Simulation summary

| Crystal | Space group | Case | Functional | Remark | Result |
|---|---|---|---|---|---|
| LaCoIn5 | P4/mmm | Sr_La, 1 in 4 | HSE06 | - | density of electronic states g(E) within roughly 0.4 eV on either side of the Fermi level 0.320 states/eV per atom |
| Ca5Si2Bi | Fmmm | neutral V_Si, 32-atom cell | HSE06 | - | density of electronic states g(E) within roughly 0.4 eV on either side of the Fermi level 0.319 states/eV per atom |
| Ca2FePbO6 | P21/c | Li substituting for Ca, 1 in 8 | PBEsol | not the ground state; doubtful: the moment doesn't fit the electron count, so bands are partly filled on this k-mesh | density of electronic states g(E) within roughly 0.4 eV on either side of the Fermi level 0.321 states/eV per atom; spin polarization near the Fermi level -55.57 %; total spin magnetic moment of the cell 10.01 μB; max. atomic spin moment m_s 2.071 μB |
| ordered Ba0.5Ca0.5 | P4/nmm | (100)-oriented surface, 9.3 Å film | HSE12s | - | density of electronic states g(E) within roughly 0.2 eV on either side of the Fermi level 1.101 states/eV per atom |
| Y6ZnSe5 | C2/m | neutral V_Y (site 1 of 2), 36-atom cell | r2SCAN | - | density of electronic states g(E) within roughly 0.4 eV on either side of the Fermi level 0.354 states/eV per atom |
| Ni6Zn2C | Fm-3m | (111)-oriented surface, 8.3 Å film | HSE06 | doubtful | density of electronic states g(E) within roughly 0.2 eV on either side of the Fermi level 0.342 states/eV per atom |
| In2B2As3Sb | Cm | - | r2SCAN | - | atomic volume 21.4 A^3/atom |
| 1T-titanium disulphide | P-3m1 | Rh_Ti, 1 in 9 | r²SCAN-L | doubtful: it includes the strain energy of another functional's geometry | ΔE_sub 3.37 eV |